formula & space group & theory & result \\
\hline
Zn2Sb2O7 & C2/m & DFT (r2SCAN) & enthalpy of formation -1.49 eV per atom \\
LiAg3HfTe4 & P-43m & DFT-PBEsol & computed bandgap 1.61 eV \\